DFT results

crystal  symmetry  case  method  remark  result
ordered In0.25Al0.75Sb  R3m  -  PET-OMAD-S (machine-learned potential)  -  lowest optical phonon at the zone centre (negative if imaginary) 32.13 cm⁻¹
NiPtSi2  Pmn21  Pm order with 100% unlike pairs  DFT (PBE)  -  density 9.264 g/cm³; mean distance to the nearest neighbour 2.366 Å
NiPtS2  Pmmm  -1.5% biaxial strain in the (001) plane  DFT (PBEsol)  -  longest distance from Ni to its first shell of neighbours 2.155 Å; strain normal to the (001) plane 1.279 %
Ce2S2Te  P-3m1  -  SevenNet-0 (machine-learned potential)  -  formation energy -1.85 eV/atom
NbO8ScSi2  I-4m2  -3.6% biaxial strain in the (110) plane  DFT (PBEsol)  -  theoretical smallest direct gap 3.164 eV
SrCaZr2O6  Imm2  -  DFT (PBE)  -  theoretical smallest direct gap 3.737 eV
MgS2Se2Zn3  P3m1  -  vdW-DF2  -  volume 23.9 Å³/atom
LiSiY  P-62m  -1.2% biaxial strain in the (0001) plane  DFT (PBEsol)  -  energy relative to the unstrained cell 2.206 meV/atom; mean in-plane stress, positive in tension -1.426 GPa
ordered In0.5Al1.5O3  C2/m  -  DFT-LDA  doubtful  hole mass (harmonic mean over directions) 1.329 m_e
AlAs3Ga2  Cm  -  DFT (PBE)  -  electron effective mass 0.04 m_e
Sr2RuSnO6  P4/mmm  -  DFT (PBE)  -  volume 13.2 Å³/atom
ZrSSe  -  sheet, +1.5% biaxial strain in its plane  PET-OMat-S (machine-learned potential)  -  energy relative to the unstrained cell 4.381 meV/atom; mean in-plane stress, positive in tension 1.127 N/m